Computed values

gas-phase reaction GaH2(OiPr) → GaH + iPrOH
functional: ωB97M(2)//PBE0-D3(BJ)
remark: not checked against measurements
ΔH^‡(298 K), single step: 239.4 kJ/mol

the gas-phase reaction SiI3N(CH3)2 → SiIN(CH3)2 + I2
functional: PBE0-D3(BJ)
remark: the same calculation in ωB97M-V missed its lab check on main-group barriers; the saddle lies below the separated products
ΔH‡_298 (single step): 256.1 kJ/mol
Eyring activation entropy at 298 K and 1 bar (single step): 8 J/(mol K)

the gas-phase reaction Mo(acac)3 + NH3 → Mo(NH2)(acac)2 + Hacac, acac: acetylacetonato
functional: ωB97M-V//PBE0-D3(BJ)
remark: not checked against measurements; the saddle lies below the separated products; the barrier from the reactants' complex may be much higher
single-step enthalpy of the transition state relative to separated reactants at 298 K: 131.2 kJ/mol
GTS − ΣG(separated reactants) at 298 K and 1 bar, one step: 171 kJ/mol
GTS − ΣG(separated reactants) at 500 K and 1 bar, one step: 200 kJ/mol
GTS − ΣG(separated reactants) at 700 K and 1 bar, one step: 228 kJ/mol

the gas-phase reaction ZnBr2 + H2O → ZnBr(OH) + HBr
functional: CCSD(T)//ωB97M-V
remark: not checked against measurements; the saddle lies below the separated products; the barrier from the reactants' complex may be much higher
single-step enthalpy of the transition state relative to separated reactants at 298 K: 68.7 kJ/mol

gas-phase reaction cyclo[C(CH3)CH2CH2CH2CH] → cyclo[C(CH3)CHCH2CHCH] + H2
functional: RPBE//PBE0-D3(BJ)
remark: the same calculation in ωB97M-V missed its lab check on main-group barriers
ΔH‡_298 (single step): 218.2 kJ/mol

the gas-phase reaction MoCpMe(CO)3 + NH3 → MoMe(NH2)(CO)3 + CpH
functional: ωB97M-V//PBE0-D3(BJ)
remark: not checked against measurements; the barrier from the reactants' complex may be much higher
single-step enthalpy of the transition state relative to separated reactants at 298 K: 224.2 kJ/mol
GTS − ΣG(separated reactants) at 298 K and 1 bar, one step: 265 kJ/mol
GTS − ΣG(separated reactants) at 500 K and 1 bar, one step: 295 kJ/mol
GTS − ΣG(separated reactants) at 700 K and 1 bar, one step: 324 kJ/mol

gas-phase reaction Ta(NEt2)5 + NH3 → Ta(NH2)(NEt2)4 + HNEt2
functional: r²SCAN-D4//PBE0-D3(BJ)
remark: not checked against measurements; the barrier from the reactants' complex may be much higher
single-step enthalpy of the transition state relative to separated reactants at 298 K: 28.8 kJ/mol

gas-phase formation of SiCl3OCH(CH3)2 and H2 from SiHCl3 and CH3CH(CH3)OH by protonolysis
functional: PBE0-D3(BJ)//ωB97X-D3(BJ)
remark: the same calculation in ωB97M-V missed its lab check on activation energies
activation enthalpy at 298 K relative to the separated reactants on the singlet surface: 98.7 kJ/mol

bimolecular gas-phase addition step SiH4 + MoOCl3 → Mo(SiH3)(OH)Cl3
functional: r²SCAN-D4//ωB97X-D3(BJ)
remark: not checked against measurements
ΔH‡(298 K) relative to separated reactants on the doublet surface: 139.5 kJ/mol

gas-phase reaction TeH(NMe2) → Te + HNMe2
functional: CCSD(T)//PBE0-D3(BJ)
remark: not checked against measurements; the products need a change of spin
ΔH^‡(298 K), single step: 131.6 kJ/mol

the gas-phase reaction PI3 + NH3 → PI2(NH2) + HI
functional: r²SCAN-D4//PBE0-D3(BJ)
remark: not checked against measurements; the barrier from the reactants' complex may be much higher
single-step enthalpy of the transition state relative to separated reactants at 298 K: 23.1 kJ/mol

the gas-phase reaction Si(CH3)3(OC(CH3)(CHC(CH3)(O))) → Si(CH2)(CH3)(OC(CH3)(CHC(CH3)(O))) + CH4
functional: rev-vdW-DF2//PBE0-D3(BJ)
remark: the same calculation in ωB97M-V missed its lab check on main-group barriers
ΔH‡_298 (single step): 274.3 kJ/mol

gas-phase reaction InH2(tBu) → InH + isobutane
functional: ωB97M(2)//ωB97M-V
remark: not checked against measurements
ΔH^‡(298 K), single step: 210.0 kJ/mol

the gas-phase reaction Ag(NEtMe) → Ag(NHMe) + C2H4
functional: PBE0-D3(BJ)
remark: not checked against measurements
ΔH^‡(298 K), single step: 194.3 kJ/mol
entropy change from reactants to transition state at 298 K and 1 bar, one step: -3 J/(mol K)

the gas-phase reaction Cu(dmap)2 → Cu(CH3N(CH2)CH2CH(CH3)O) + Hdmap, Hdmap: 1-dimethylamino-2-propanol, dmap: 1-dimethylamino-2-propoxide
functional: r²SCAN+rVV10//PBE0-D3(BJ)
remark: the same calculation in ωB97M-V missed its lab check on main-group barriers; the saddle lies below the separated products
ΔH‡_298 (single step): 180.7 kJ/mol

vapor-phase conversion of MoO2Cl2 and Al(CH3)3 into MoO2(CH3)Cl and Al(CH3)2Cl by exchange of ligands
functional: PW6B95-D3(BJ)//ωB97X-D3(BJ)
remark: not checked against measurements
activation enthalpy at 298 K relative to the separated reactants on the singlet surface: -43.3 kJ/mol

gas-phase reaction ZnH(NEtMe) → Zn + HNEtMe
functional: r²SCAN-D4//PBE0-D3(BJ)
remark: not checked against measurements
ΔH^‡(298 K), single step: 224.9 kJ/mol

gas-phase ligand-exchange reaction IrF6 + SiH3N(CH3)2 → Ir(N(CH3)2)F5 + SiH3F
functional: ωB97M-V//ωB97X-D3(BJ)
remark: not checked against measurements; strong spin-orbit coupling is left out
activation enthalpy ΔH‡ at 298 K (quartet pathway, relative to isolated reactants): -68.2 kJ/mol

the gas-phase abstraction TiF4 + H → TiF3 + HF
functional: CCSD(T)//ωB97X-D3(BJ)
remark: the same calculation in ωB97M-V missed its lab check on activation energies; its basis overbinds saddles with such heavy atoms, so the barrier is probably too low
ΔH‡(298 K) relative to separated reactants on the doublet surface: 87.3 kJ/mol

the gas-phase silylation MoO2Br2 + SiH4 → MoO2(SiH3)Br + HBr
functional: PBE0-D3(BJ)//ωB97X-D3(BJ)
remark: not checked against measurements
activation enthalpy at 298 K relative to the separated reactants on the singlet surface: 144.6 kJ/mol

gas-phase reaction SnCl3(NHMe) → SnHCl3 + HN=CH2
functional: PBE0-D3(BJ)
remark: not checked against measurements
ΔH^‡(298 K), single step: 248.0 kJ/mol
entropy change from reactants to transition state at 298 K and 1 bar, one step: -15 J/(mol K)

gas-phase reaction OsCp2 + H2O → OsCp(OH) + CpH
functional: CCSD(T)//PBE0-D3(BJ)
remark: not checked against measurements; the saddle lies below the separated products; the barrier from the reactants' complex may be much higher
single-step enthalpy of the transition state relative to separated reactants at 298 K: 223.0 kJ/mol

gas-phase reaction AlH2(MeCp) → AlH3 + cyclo[C(CH2)CHCHCHCH]
functional: ωB97M(2)//PBE0-D3(BJ)
remark: the same calculation in ωB97M-V missed its lab check on main-group barriers; the saddle lies below the separated products; a bond opens before this saddle, over an unknown barrier
ΔH‡_298 (single step): 197.2 kJ/mol

gas-phase reaction Si(NMe2)3(OiPr) → Si(NMe2)3(OH) + propene
functional: ωB97M-V//PBE0-D3(BJ)
remark: not checked against measurements
ΔH^‡(298 K), single step: 258.2 kJ/mol
one-step activation free energy at 298 K and 1 bar: 256 kJ/mol
one-step activation free energy at 500 K and 1 bar: 255 kJ/mol
one-step activation free energy at 700 K and 1 bar: 253 kJ/mol